Simulation summary

* rutile-type ZrO2 [P4_2/mnm, No. 136], (100)-oriented surface, d_slab = 9.7 Å: MACE-MPA-0 (machine-learned potential) γ_surf 0.99 J/m² [expt.: ZrO2 (amorphous): mean surface energy = 0.7 J/m² (surface enthalpy, derived from experimental data)]
* trigonal GaInAs2 [P3m1, No. 156], neutral Ga-on-As antisite defect (next to 1 Ga and 3 In), 32-atom host supercell, chemical potentials taken from the elemental phases: GGA-PBEsol (remark: doubtful) E_form 1.37 eV